{"compound": "gas-phase insertion TS for CoCl2 + SiF2 → Co(SiClF2)Cl", "system": "quartet path, step 2 of 2", "method": "ωB97X-D3(BJ)", "distance between the Co and Cl atoms whose bond is broken in the reaction [angstrom]": 2.65, "Mayer bond order of the Co–Cl bond broken in the reaction": 0.30, "Co–Si distance (bond formed in the reaction) [angstrom]": 2.32, "Mayer bond order (MBO) of the Co–Si bond created during the reaction": 0.91, "Si–Cl distance (bond formed in the reaction) [angstrom]": 2.15, "Mayer bond order (MBO) of the Si–Cl bond created during the reaction": 0.92}